Computed values

Q: What does SCAN give for ordered CdSe0.75Te0.25 (space group Cm, #8) (strained +3.38% in shear between [010] and [100])?
A: The effective mass of electrons is 0.08 m₀.

Q: What does GGA-PBE give for alpha-gallium(III) phosphate (space group P3_121, #152) (+1.5% biaxial strain parallel to (0001), zero out-of-plane strain) (remark: doubtful: the differences between the cells may be largely numerical noise or rounding)?
A: The effective mass of electrons is 0.52 m₀.

Q: What does GGA-PBEsol give for scandium orthoaluminate (space group R3c, #161) (remark: doubtful)?
A: The effective mass of electrons is 3.84 m₀.

Q: What does PBE+D3(BJ) give for ordered HfS1.5Se0.5 (space group P3m1, #156) (+3% isotropic strain within the (0001) plane)?
A: The effective mass of electrons is 0.73 m₀.